When triclinic SbB<sub>2</sub>O<sub>2</sub>F<sub>5</sub> (space group P1, no. 1) is calculated with r²SCAN+rVV10, the formation energy is -2.64 eV per atom. We ran r2SCAN meta-GGA on triclinic Zr<sub>2</sub>Cr<sub>3</sub>Si<sub>5</sub> (space group P1, no. 1) and found that its formation energy is -0.41 eV per atom. When trigonal Ti<sub>4</sub>Mn<sub>4</sub>Al (space group P3m1, no. 156) is calculated with r2SCAN meta-GGA, the formation energy is -0.18 eV per atom. We ran r²SCAN+rVV10 on monoclinic TiRu<sub>2</sub>P<sub>3</sub> (space group P2<sub>1</sub>/c, no. 14) (without spin polarization) and found that its formation energy is -0.84 eV per atom. When triclinic In<sub>4</sub>As<sub>2</sub>S<sub>3</sub> (space group P1, no. 1) is calculated with r²SCAN+rVV10, the formation energy is -0.55 eV per atom. When triclinic In<sub>3</sub>O<sub>5</sub> (space group P1, no. 1) is calculated with r2SCAN meta-GGA, the formation energy is -1.65 eV per atom. We ran r²SCAN0 on LiBaCl3 (space group Pnma) and found that its formation energy is -2.65 eV per atom. We ran r²SCAN+rVV10 on trigonal Cu<sub>2</sub>MoTe<sub>4</sub> (space group P3m1, no. 156) (without spin polarization) and found that its formation energy is -0.13 eV per atom. When rhombohedral Ag<sub>2</sub>NbSbO<sub>6</sub> (space group R3, no. 146) is calculated with r2SCAN meta-GGA, the formation energy is -1.57 eV per atom. When hexagonal YCo<sub>4</sub>Ir (space group P-6m2, no. 187) is calculated with r2SCAN meta-GGA, the formation energy is -0.16 eV per atom. We ran r²SCAN+rVV10 on monoclinic Cr<sub>2</sub>SnSe<sub>5</sub> (space group P2<sub>1</sub>/m, no. 11) and found that its formation energy is -0.65 eV per atom. We ran r²SCAN+rVV10 on monoclinic Cu<sub>2</sub>Hg<sub>2</sub>SiSe<sub>5</sub> (space group C2, no. 5) and found that its formation energy is -0.29 eV per atom. When orthorhombic Hf<sub>2</sub>TiN<sub>4</sub> (space group Pnma, no. 62) is calculated with r2SCAN meta-GGA, the formation energy is -1.78 eV per atom. When orthorhombic HfAl<sub>4</sub>GeSb (space group Amm2, no. 38) is calculated with r2SCAN meta-GGA, the formation energy is -0.11 eV per atom. When triclinic Nb<sub>3</sub>SbS<sub>6</sub> (space group P-1, no. 2) is calculated with r²SCAN+rVV10, the formation energy is -1.12 eV per atom. When trigonal Al<sub>4</sub>O<sub>5</sub> (space group P-3, no. 147) is calculated with r2SCAN meta-GGA, the formation energy is -2.98 eV per atom. We ran r²SCAN+rVV10 on rhombohedral HgSnAs<sub>2</sub> (space group R-3m, no. 166) and found that its formation energy is 0.06 eV per atom. We ran r2SCAN meta-GGA on Sr4CoFeN4 (space group P21/m) and found that its formation energy is -0.70 eV per atom. We ran r2SCAN meta-GGA on orthorhombic Y<sub>2</sub>Ge<sub>3</sub>N<sub>6</sub> (space group Fdd2, no. 43) and found that its formation energy is -0.79 eV per atom. When tetragonal Nb<sub>2</sub>OTe<sub>2</sub> (space group I4/mmm, no. 139) is calculated with r²SCAN+rVV10, the formation energy is -1.15 eV per atom. When rhombohedral Cu<sub>2</sub>FeRh<sub>3</sub>O<sub>7</sub> (space group R3m, no. 160) is calculated with r²SCAN+U, the formation energy is -1.03 eV per atom. When orthorhombic Cu<sub>2</sub>Au<sub>4</sub>O<sub>3</sub> (space group Amm2, no. 38) is calculated with r2SCAN meta-GGA, the formation energy is -0.34 eV per atom. When VWCu2 (space group P-1) is calculated with r2SCAN meta-GGA, the formation energy is -0.01 eV per atom. When monoclinic V<sub>3</sub>Sb<sub>2</sub> (space group P2<sub>1</sub>/m, no. 11) is calculated with r²SCAN+rVV10, the formation energy is -0.24 eV per atom. We ran r²SCAN+rVV10 on monoclinic MgNb<sub>2</sub>RuSe<sub>6</sub> (space group C2/m, no. 12) and found that its formation energy is -0.91 eV per atom. We ran r²SCAN+rVV10 on monoclinic BiIrO<sub>3</sub> (space group Pc, no. 7) and found that its formation energy is -1.03 eV per atom. When tetragonal SrMn<sub>2</sub>P<sub>2</sub> (space group I4/mmm, no. 139) is calculated with r²SCAN+rVV10, the formation energy is -1.00 eV per atom. When trigonal CoPdGa<sub>3</sub> (space group P3m1, no. 156) is calculated with r2SCAN meta-GGA, the formation energy is -0.33 eV per atom. We ran DFT (PBEsol) on rhombohedral Co<sub>7</sub>BeSi<sub>3</sub> (space group R3m, no. 160) and found that its formation energy is -0.45 eV per atom. We ran r²SCAN+rVV10 on orthorhombic CsCuTe<sub>4</sub> (space group P2<sub>1</sub>2<sub>1</sub>2<sub>1</sub>, no. 19) and found that its formation energy is -0.42 eV per atom. When trigonal MnIr<sub>2</sub>B<sub>2</sub> (space group P-3m1, no. 164) is calculated with r2SCAN meta-GGA, the formation energy is -0.24 eV per atom. We ran r2SCAN meta-GGA on rhombohedral Co<sub>4</sub>Sn (space group R-3m, no. 166) and found that its formation energy is 0.15 eV per atom.